1. 4H-SiC, defect pair of a vanadium-on-Si substitution and a missing Si atom: HSE06 (remark: V_Si–v_Si(+1) can rearrange into a lower defect; V_Si–v_Si can rearrange into a lower defect; v_Si can rearrange into a lower defect) binding energy (positive if they attract) (Fermi level at the valence band's top) 0.02 eV